DFT results

crystal; symmetry; case; theory; mean transverse strain [%]
trigonal AlInScN3; P3m1; -1.5% uniaxial strain along [1-100]; DFT-r2SCAN; 0.375
rhombohedral CrSiTe3; R-3; +0.8% uniaxial strain along [1-100]; r2SCAN+D3(BJ); -0.209
rhombohedral In2Sc2S; R-3m; -1% uniaxial strain along [11-20]; DFT-r2SCAN; 0.249
rhombohedral SnGeBi2Te5; R3m; +1.6% uniaxial strain along [1-100]; r2SCAN+rVV10; -0.487
tetragonal Ru2TbB2; I4/mmm; -0.5% uniaxial strain along [110]; DFT-PBEsol; 0.050
2H-WS2; P63/mmc; -1.5% uniaxial strain along [1-100]; r2SCAN+D3(BJ); 0.278
Mo2Cr3Fe; R-3m; +3% uniaxial strain along [11-20]; DFT-r2SCAN; -0.970
CuAlS2; P63/mmc; +2.4% uniaxial strain along [11-20]; DFT-r2SCAN; -0.447
tetragonal FeGe2; I4/mcm; -0.8% uniaxial strain along [001]; DFT-r2SCAN; 0.115
tetragonal AgAuPtY; I-4m2; +1% uniaxial strain along [001]; DFT-r2SCAN; -0.506
2H-TaSe2; P63/mmc; -1.6% uniaxial strain along [1-100]; r2SCAN+D3(BJ); 0.357
trigonal Sc2O2S; P-3m1; -1.5% uniaxial strain along [0001]; DFT-r2SCAN; 0.428
tetragonal PbSn2Si; I-42d; +2% uniaxial strain along [110]; DFT-r2SCAN; -0.501
tetragonal SnRh2Cr; I4/mmm; -2% uniaxial strain along [110]; DFT-r2SCAN; 0.531
O3-CoLiO2; -; +2.4% uniaxial strain along [1-100]; DFT-r2SCAN; -0.513
Ti; P6/mmm; +1.5% uniaxial strain along [0001]; DFT-r2SCAN; -0.265
rhombohedral AuLiH2; R-3m; -3% uniaxial strain along [0001]; DFT-r2SCAN; 0.818
wurtzite BeO; P63mc; -1% uniaxial strain along [1-100]; DFT-r2SCAN; 0.192
trigonal GeSb4Te7; -; +1.5% uniaxial strain along [11-20]; r2SCAN+rVV10; -0.484
tetragonal scheelite VBiO4; -; -1% uniaxial strain along [001]; DFT-r2SCAN; 0.305
Z-phase CrNbN; -; -2% uniaxial strain along [001]; DFT-r2SCAN; 0.354
rhombohedral Ni3C; -; +1% uniaxial strain along [11-20]; DFT-r2SCAN; -0.376
rhombohedral Al4InAsSb4; R3m; +0.75% uniaxial strain along [11-20]; DFT-r2SCAN; -0.186
Mg2H2O3; P-3m1; -2% uniaxial strain along [11-20]; HSE06+D3; 0.405
tetragonal SiS2; -; +1.5% uniaxial strain along [110]; DFT-r2SCAN; -0.343
trigonal In5AlAs3Bi3; P3m1; -1% uniaxial strain along [11-20]; DFT-r2SCAN; 0.274
tetragonal AlHfC2; P4/mmm; +1.2% uniaxial strain along [001]; DFT-r2SCAN; -0.263
hexagonal SnInSb; P63mc; -2.4% uniaxial strain along [0001]; DFT-r2SCAN; 0.744
trigonal Al3P2As; P3m1; -0.75% uniaxial strain along [1-100]; DFT-r2SCAN; 0.186
trigonal ZnMg5Te6; P-31m; -2% uniaxial strain along [0001]; DFT-HSE06; 0.493
tetragonal TlZnCsF4; I4mm; +1% uniaxial strain along [001]; DFT-r2SCAN; -0.192
AgAlSe2; P3m1; +0.75% uniaxial strain along [1-100]; DFT-HSE06; -0.203